OH-terminated amorphous HfO₂ (6.7 OH nm⁻²), reaction O-H* + Hf(OtBu)4 → O-Hf(OtBu)3* + tBuOH (Hf(OtBu)4 = tetrakis(tert-butoxo)hafnium) at a full inhibitor layer of acetylacetone (enol) (bound by Hacac + OH* → C5H7O2* + H2O; 3.3 per nm²), less one molecule per cell,, 1.19 nm² cell, gas at 10 Pa by transition-state theory on optB88-vdW//r2SCAN+rVV10 (remark: not checked against measurements; a surface atom is drawn up, over an unknown barrier; an unconfirmed saddle; crowded by its periodic images; one patch of a glass that a learned potential made; with estimated vibrations) -> lg(r_net / s⁻¹) per site, competing pathways excluded, T = 150 °C -14.8, lg(r_net / s⁻¹) per site, competing pathways excluded, T = 250 °C -13.5, lg(r_net / s⁻¹) per site, competing pathways excluded, T = 350 °C -12.7
interstitial O at the asymmetric 53° grain boundary (12 -10 -2 3)/(-4 -6 10 13) in hcp Ru, site ranked 30 of 161 from the most stable by a learned potential, 0.77 solute atoms per nm² by GGA-PBEsol (remark: not checked against measurements) -> segregation energy, E_seg = E(segregated) − E(most stable site in bulk Ru) -1.80 eV
originally adsorbate-free amorphous InGaZnO₄ following an uptake of 7.7 HBr per nm², removal of one surface atom as GaBr3(g), 1.16 nm² cell by HSE06//r2SCAN+rVV10 (remark: not checked against measurements; a rebuilt layer, which a real surface needn't reach; an upper bound; one patch of a glass that a learned potential made) -> energy of removal at the most favourable site found, using surface ligands where any are needed 1.25 eV
α-quartz O₂Si, arsenic-arsenic pair (As_Si–As_Si), charge +1, spin 1/2, about C1 symmetry, nucleus: O with 1 Si at 1.66 Å and 1 As at 1.68 Å, 4.41 Å from the atom with the most spin by HSE (remark: this charge is never the stable one) -> principal component of A(¹⁷O) with the smallest absolute value -3.82 MHz, principal component of A(¹⁷O) with the second-largest magnitude -3.96 MHz, ¹⁷O HFC principal value Aii (greatest in magnitude) -12.1 MHz, core-polarisation term of the isotropic ¹⁷O HFCC 2.00 MHz
amorphous Al₂O₃ at a coverage of 7.2 OH/nm² after conversion of one O-H* site to O-Mo(NᵗBu)₂(NMe₂)* by Mo(NᵗBu)₂(NMe₂)₂ with release of HNMe₂, reaction Mo(NtBu)2(NMe2)* + H2 → MoH(NtBu)(NHtBu)(NMe2)*, 2.22 nm² cell by HSE06-D3(BJ)//r2SCAN+rVV10 (remark: not checked against measurements; one patch of a glass that a learned potential made; the precursor's own reaction is doubtful; the slab has a lower form) -> activation barrier from the adsorbed state 1.83 eV, ΔE‡ relative to the separated reactants 1.73 eV, energy change of reaction from isolated reactants to adsorbed products 0.11 eV
CF₃CHCHC(CF₃)O adsorbed on the Al-terminated θ-CuAl₂(001) surface by detailed balance with unit sticking on optB88-vdW//rev-vdW-DF2 (remark: the same calculation in rev-vdW-DF2 missed its lab check on binding energies) -> log10(k_des/s⁻¹) at 200 °C -17.5, log10(k_des/s⁻¹) at 300 °C -11.0, log10(k_des/s⁻¹) at 400 °C -6.4
ZrAl3 [I4/mmm], (103) surface, outer planes as cut: Al/Zr/Al/Zr at depths of 0.0/0.4/0.8/1.3 Å, axes: 4.0 × 4.0 × 17.3 Å by rev-vdW-DF2 (remark: not checked against measurements) -> surface formation energy (at mid-range chemical potentials) 2.20 J/m², surface formation energy (Al-poor limit) 2.10 J/m², surface formation energy (Al-rich limit) 2.31 J/m²
amorphous In-Ga-Zn oxide (In:Ga:Zn = 1:1:2), Zn atom (neighbours O at 1.96, 1.98, 1.99 and 2.07 Å; nearest metal In at 2.98 Å; 2.23 Å from the defect) at an O vacancy (charge +1; the missing O was bonded to 1 Ga and 3 Zn; nearest metals Ga at 1.8 Å, Zn at 2.1 Å, Zn at 2.2 Å, Zn at 2.2 Å and In at 2.9 Å) by HSE06 on r2SCAN geometries (remark: not checked against measurements; a learned potential made the glass; it may ionize in a larger cell; the isotropic part lacks core polarization; this form is never the stable one in HSE06) -> A_iso(⁶⁷Zn) 21.8 MHz, principal ⁶⁷Zn hyperfine coupling constant of smallest magnitude 19.1 MHz, ⁶⁷Zn hyperfine coupling Ayy (intermediate-magnitude principal value) 20.7 MHz, largest-magnitude principal value of the ⁶⁷Zn hyperfine tensor 25.6 MHz
the reaction CH3CHCHC* → CH2CHCHC* + H* on Mo(110) by optB88-vdW//rev-vdW-DF2 (remark: the same calculation in rev-vdW-DF2 missed its lab check) -> intrinsic activation energy of the surface step, from the adsorbed reactant 0.54 eV
RhTe [P63/mmc], (10-10) top surface, current along [-12-10], single crystal with fully diffuse surfaces by r2SCAN + a Boltzmann size-effect model (remark: not checked against measurements; its bulk resistivity comes from a calculation that missed its lab check) -> ρ(295 K) of a square wire, w = h = 5 nm 57.3 micro-ohm cm, ρ(295 K) of a square wire, w = h = 10 nm 41.7 micro-ohm cm, ρ(295 K) of a square wire, w = h = 20 nm 34.4 micro-ohm cm
Si–Cl bond cleavage in Si(OH)₃-Cl by F⁻ in aqueous solution, 3 further explicit waters, etchant at 1 mol/L, associative path by r2SCAN-D4/SMD//B3LYP-D4 (remark: this method missed its lab check) -> Gibbs free energy of the reactant complex relative to the separated reactants at 25 °C -4.1 kJ/mol, Gibbs free energy change at 25 °C from the separated reactants to transition state 1 (Si-F bond-forming step) 20.3 kJ/mol, Gibbs free energy of the intermediate (adduct) relative to the separated reactants at 25 °C -9.6 kJ/mol, ΔG(isolated reactants → transition state 2) for cleavage of the Si–Cl bond at 25 °C -6.8 kJ/mol, Gibbs free energy of the product complex relative to the separated reactants at 25 °C -81.1 kJ/mol
SiMe2(NMe2)2 adsorbed on bare Ir(111), coverage 0.98 per nm², intact by r2SCAN+rVV10 (remark: this method missed its lab check) -> adsorption energy, defined as E(adsorbate/surface) − E(surface) − E(free adsorbate) -2.06 eV